Simulation summary

With SevenNet-l3i5 (machine-learned potential), we obtain for PtBaN (P42/mmc, #131) a ΔEf of -0.71 eV atom⁻¹.
With PBEsol, we obtain for Zn7Ta (Fm-3m, #225) (+3% uniaxial strain along [111], other dimensions held) (remark: doubtful) a total energy per atom referenced to zero strain of 5.360 meV atom⁻¹.
Calculations on Ni7Mo (Fm-3m, #225) with TM (remark: doubtful) yield a V/N of 11.0 Å3/atom.
With PET-MAD-S 1.6 (machine-learned potential), we obtain for Ba3SiF2 (Immm, #71) a V/N of 28.4 Å3/atom.
Calculations on Sn4S4SeTe3 (P3m1, #156) (+2% biaxial strain in the (0001) plane) with HSE06+D3(BJ) yield a computed band gap of 0.00 eV.
With HSE06, we obtain for CsCl-type yttrium phosphide (remark: doubtful: it includes the strain energy of another functional's geometry) a ΔEf of -1.22 eV atom⁻¹. Measurements on YP (NaCl type, Fm-3m) find a formation enthalpy of -73.7 kcal/mol.
Calculations on Hf2NbSi2Ge (Cmmm) (on the lattice of Hf2VSi2Ge) with optB88-vdW yield a computed band gap of 0.00 eV.
With r2SCAN+rVV10, we obtain for beta-tin selenide (Cmcm, #63) (+1% uniaxial strain along [001]) a reciprocal of the direction-averaged inverse hole effective mass of 0.102 m_0, a total energy per atom referenced to zero strain of 0.471 meV atom⁻¹ and a σ_uniaxial (tensile > 0) of 0.585 GPa. In experiments on unstrained SnSe (orthorhombic, Pnma), the hole mass is 0.15 m_e (density-of-states).